{"formula": "Ti4MgCaO8", "sg": "No. 38", "xc": "GFN1-xTB (tight binding)", "bulk modulus [GPa]": 147}
{"formula": "Zn4SSeTe2", "sg": "No. 156", "xc": "PBEsol", "formation energy [eV/atom]": -0.5}
{"formula": "Ga7N5As2", "sg": "R3m", "xc": "r2SCAN", "formation energy [eV/atom]": -0.3}
{"formula": "LaKSTe", "sg": "No. 160", "xc": "r2SCAN", "mean electronic relative permittivity": 5.123, "long-wavelength refractive index (mean over directions)": 2.264, "birefringence (extraordinary less ordinary index)": -0.342}